Calculations on a substitutional C impurity at the P site (CP) in Al2NP (Pmc21) (6.25% C doping) with HSE06 (remark: doubtful: the cell isn't fully relaxed) yield a theoretical maximum bandgap in the neighbourhood of the Fermi energy of 1.217 eV and a theoretical HOMO-LUMO gap of 0.000 eV.
Calculations on a neutral Hg-on-Te antisite (next to 3 Cd and 1 Zn) in Cd4HgZnTe6 (R3) (24-atom cell) with HSE06 yield a theoretical maximum bandgap in the neighbourhood of the Fermi energy of 0.660 eV and a theoretical HOMO-LUMO gap of 0.660 eV.